DFT results

compound	space group	functional	direct-transition absorption onset at α = 1 × 10⁴ cm⁻¹ [eV]	calculated optical absorption onset relative to E_g [eV]	direct-transition absorption onset at α = 10 × 10⁴ cm⁻¹ [eV]	linear absorption coefficient (direct transitions, 589 nm) [per μm]	photovoltaic efficiency limit of a 0.5 μm film from direct optical transitions [%]
InBeLiBr₄	P2₁/m	r2SCAN+rVV10 shifted to the HSE06 gap	4.48	0.30	4.59	0.00	0.0